DFT results

At the hybrid DFT (HSE06) level, C on O's site next to C on O's site in HfZrO4 in Pc (polar orthorhombic phase, Hf and Zr in alternate (001) planes, charge -1, spin 1/2, on the O site with 2 Hf and 2 Zr at a mean 2.19 Å and the O site with 2 Hf and 2 Zr at a mean 2.19 Å, about C1 symmetry, nucleus: Hf with 6 O at 2.05 to 2.26 Å and 1 C at 2.33 Å, 3.57 Å from the atom with the most spin) (remark: hardly checked against measurements for such a metal; this charge is never the stable one; the orbital term is left out, and may be large; the isotropic part lacks core polarization) shows a smallest-magnitude principal value of the ¹⁷⁷Hf hyperfine tensor of 65.1 MHz, an intermediate-magnitude principal value of the ¹⁷⁷Hf hyperfine tensor of 67.8 MHz and a ¹⁷⁷Hf A-tensor eigenvalue of largest magnitude of 78.3 MHz. According to RPBE//r²SCAN+rVV10, the reaction O-H* + SiMe3(NHSiMe3) → O-SiMe3* + SiMe3(NH2) (first ligand exchange) on hydroxylated monoclinic HfO2(-111) with 2.3 terminal and 2.3 bridging OH/nm² (1.31 nm² surface cell) (remark: r2SCAN+rVV10 missed its lab check on barriers; a higher saddle may lie on the way; a more strongly bound state lies off this path; other bonds change too; the barrier may be largely the molecule's release from another site) has an activation barrier relative to the adsorbed state of 0.69 eV. According to DFT-PBEsol, orthorhombic Si2 Zr1 in Cmcm, no. 63 (C49 structure, axes c < a < b, in shear on (100) along [001], other stresses relaxed) has a Cauchy shear stress τ under 1.4% shear deformation of 1.90 GPa, a Cauchy shear stress τ under 3.5% shear deformation of 4.71 GPa, a Cauchy shear stress τ under 7% shear deformation of 9.10 GPa and a Cauchy shear stress τ under 10.5% shear deformation of 12.9 GPa. According to DFT (r2SCAN), an O atom (bonded to 1 In and 2 Ga; 2.64 Å from the defect) at an O vacancy holding two H (charge +2; as one H on metal and a hydroxyl; the missing O was bonded to 2 In and 1 Ga; nearest metals Ga at 1.9 Å, In at 2.7 Å, Ga at 3.0 Å, Ga at 3.2 Å and In at 3.4 Å) in amorphous InGaO_x (In/Ga = 1/2) (remark: not checked against measurements; a learned potential made the glass; without the cell's charged background, about 0.2 eV higher per unit of positive charge; with the core hole its sign may differ) has an initial-state chemical shift of the O 1s binding energy from its mean in the defect-free film of 0.03 eV and an O 1s binding energy shift in the initial-state approximation, relative to the same atom without the defect of 0.14 eV.